DFT results

Mg2 Pt1 Sn1 (P6_3/mmc) / DFT (r2SCAN) / C11: 175 GPa / C12: 118 GPa / C13: 25.5 GPa / C33: 172 GPa / C44: 39.5 GPa
Se1 Sr4 Te3 (P2/c) / r2SCAN+rVV10 / C11: 70.0 GPa / C12: 19.3 GPa / C13: 26.9 GPa / C22: 69.8 GPa / C23: 26.9 GPa / C33: 62.1 GPa
Na2SnSe3 (P21/c) / r2SCAN+rVV10 / C44: 10.2 GPa / C55: 11.6 GPa / C66: 5.1 GPa / C15: 2.4 GPa / C25: -0.2 GPa / C35: -3.4 GPa
Al1 Ni1 Si1 (Pnma) / DFT (r2SCAN) / C11: 244 GPa / C12: 88.2 GPa / C13: 112 GPa / C22: 249 GPa / C23: 113 GPa / C33: 231 GPa
Al1 Pt1 Sr2 (R3m) / r2SCAN+rVV10 / C11: 51.2 GPa / C12: 37.4 GPa / C13: 15.2 GPa / C33: 34.0 GPa / C44: 5.0 GPa / C14: 2.1 GPa
Cu1 S1 Se2 Y4 (P2/m) / DFT (r2SCAN) / C11: 128 GPa / C12: 43.8 GPa / C13: 53.6 GPa / C22: 136 GPa / C23: 58.0 GPa / C33: 117 GPa
Cu1 Ge1 Sc1 (P-62m) / DFT (r2SCAN) / C11: 198 GPa / C12: 56.9 GPa / C13: 77.7 GPa / C33: 208 GPa / C44: 90.5 GPa
C2 Ca1 O4 (C2/m) / DFT (r2SCAN) / C44: 1.4 GPa / C55: 8.9 GPa / C66: 28.4 GPa / C15: -4.1 GPa / C25: -2.0 GPa / C35: -10.7 GPa
S1 Sn2 Ti6 (P-62m) / DFT (r2SCAN) / C11: 202 GPa / C12: 83.9 GPa / C13: 105 GPa / C33: 166 GPa / C44: 79.8 GPa
Co3 Mg2 O8 (P-1) / r2SCAN+U / C11: 325 GPa / C12: 105 GPa / C13: 96.1 GPa / C22: 335 GPa / C23: 88.0 GPa / C33: 286 GPa
Ba4YMn3O12 (R-3m) / r2SCAN+U / C11: 203 GPa / C12: 73.6 GPa / C13: 72.6 GPa / C33: 221 GPa / C44: 29.8 GPa / C14: -4.7 GPa
Rh1 S1 Sn1 (P2_1/c) / DFT (r2SCAN) / C44: 69.8 GPa / C55: 63.1 GPa / C66: 84.0 GPa / C15: 20.1 GPa / C25: -15.6 GPa / C35: -10.1 GPa
Au6 Cu1 Mg1 (P4/mmm) / DFT (r2SCAN) / C11: 172 GPa / C12: 117 GPa / C13: 132 GPa / C33: 161 GPa / C44: 32.4 GPa / C66: 15.9 GPa
Cr3Ni2Rh3 (Immm) / DFT (r2SCAN) / C11: 286 GPa / C12: 156 GPa / C13: 155 GPa / C22: 282 GPa / C23: 141 GPa / C33: 295 GPa
Mg3 N2 (P6_3/mmc) / DFT (r2SCAN) / C11: 223 GPa / C12: 93.2 GPa / C13: 50.0 GPa / C33: 220 GPa / C44: 90.8 GPa
Ga1 Pd2 Sb1 Zr2 (I-42d) / DFT (r2SCAN) / C11: 192 GPa / C12: 101 GPa / C13: 99.9 GPa / C33: 189 GPa / C44: 68.5 GPa / C66: 68.5 GPa
Ga4 Ir3 La2 Ru1 (P-4m2) / DFT (r2SCAN) / C11: 195 GPa / C12: 90.9 GPa / C13: 120 GPa / C33: 189 GPa / C44: 27.3 GPa / C66: 32.6 GPa
CaAg5F8 (I-4) / DFT (r2SCAN) / C11: 103 GPa / C12: 44.8 GPa / C13: 41.4 GPa / C33: 70.3 GPa / C44: 1.1 GPa / C66: 24.5 GPa
Ba1 P1 (Pbca) / r2SCAN+rVV10 / C11: 58.3 GPa / C12: 24.8 GPa / C13: 25.1 GPa / C22: 63.2 GPa / C23: 31.3 GPa / C33: 66.6 GPa
L21 ScCu2In / DFT (r2SCAN) / C11: 146 GPa / C12: 90.0 GPa / C44: 79.1 GPa
Ag1 Ba1 La1 S3 (Pnma) / r2SCAN+rVV10 / C11: 77.0 GPa / C12: 27.3 GPa / C13: 33.0 GPa / C22: 110 GPa / C23: 37.0 GPa / C33: 68.4 GPa
BaSrMgGa (F-43m) / DFT (r2SCAN) / C11: 32.8 GPa / C12: 17.9 GPa / C44: 21.7 GPa
LaCrF7 (P21/c) / r2SCAN+U / C46: -18.8 GPa
La3 Si1 Zn3 (Imm2) / DFT (r2SCAN) / C11: 72.5 GPa / C12: 46.1 GPa / C13: 40.4 GPa / C22: 94.1 GPa / C23: 28.9 GPa / C33: 84.9 GPa